When the (001) surface of Hf2CrN3 (Immm) (9.2 Å film) is calculated with N12 (remark: doubtful: it includes the strain energy of another functional's geometry), the specific surface energy is 3.2 J/m2.
We ran r2SCAN on a Mg dopant on a Na site in CsHNaP (P3m1) (substituted fraction x = 1/9) (remark: doubtful: the result may have an error that comes from the set-up or the analysis) and found that its largest local magnetic moment (spin contribution) is 0.116 μB.
When a neutral Ru-on-Zr antisite in Zr-Nb-Ru compound ZrNbRu2 (P4/mmm) (simulation box of 32 atoms) is calculated with r2SCAN, the near-Fermi-level density of states (DOS, window half-width ≈ 0.4 eV) is 0.650 states/eV per atom.
When Bi substituting for Si (site 1 of 2) in two-layer pseudowollastonite (CaSiO3) (C2/c) (1 in 6) is calculated with r2SCAN, the total spin moment ms of the cell is 1 μB and the largest local magnetic moment (spin contribution) is 0.383 μB.
We ran r²SCAN+rVV10 on the Nb-Cr-Mn compound Nb2CrMn (Fm-3m) and found that its near-Fermi-level density of states (DOS, window half-width ≈ 0.2 eV) is 0.818 states/eV per atom and its average vF is 4.004 10⁵ m/s.
When the (10-10) surface of Zr-Ir-Rh-Ga compound Zr3Ir2RhGa3 (P-62m) (film thickness 6.2 Å) is calculated with PBEsol, the work function Φ is 3.9 eV.
We ran r²SCAN+D3(BJ) on Br2Cl4LuSc (C2) and found that its average electron effective mass is 1.73 m_e.
When Cd4ZrTiO8 (P2221) is calculated with PBEsol, the ΔEf is -2.0 eV per atom.
When the (010) surface of PtPdSi (platinum palladium silicide) (Amm2) (film thickness 3.7 Å) is calculated with PBEsol, the work function Φ is 4.9 eV.
We ran BEEF-vdW on a neutral vacancy on the Pd sublattice (site 1 of 3) in La-Pd-Cu compound LaPd6Cu6 (C2/m) (26-site supercell, all Δμ = 0 relative to the elemental phases) (remark: doubtful: it includes the strain energy of another functional's geometry) and found that its defect formation enthalpy ΔHf is 1.1 eV.
We ran PBEsol on the (100) surface of InGa4Sb5 (indium gallium antimonide) (Imm2) (film thickness 4.4 Å) and found that its electron affinity is 3.9 eV.
When a neutral vacancy on the Mg sublattice in Mg-Pt-Ga compound MgPt5Ga (P4/mmm) (28-site supercell, all Δμ = 0 relative to the elemental phases) is calculated with SevenNet-0 (machine-learned potential), the defect formation enthalpy ΔHf is 3.6 eV.